Computed values

Calculations on one tungsten atom on an unsupported 1T-phase HfS2 monolayer with one sulfur vacancy on the upper side with rev-vdW-DF2 on r2SCAN+rVV10 geometries (remark: not checked against measurements; assumes that the spin changes freely) yield a barrier to cross the sheet from its most stable binding site of 2.11 eV.